At the r2SCAN+rVV10 level, C3H2Cl3N3 (P21/c, No. 14) shows a Bader volume averaged over C sites of 6.2 Å^3, a Bader volume averaged over H sites of 2.6 Å^3, a Bader volume averaged over N sites of 17.4 Å^3 and a Bader volume averaged over Cl sites of 27.9 Å^3.

According to r2SCAN+rVV10, BaGeSiS4 (P21/m) has a pressure coefficient of the band gap dE_g/dP of 25.7 meV/GPa, a theoretical volume deformation potential of the band gap aV of -0.72 eV, a theoretical dE_g^dir/d ln V of -1.03 eV and a B of 28.0 GPa.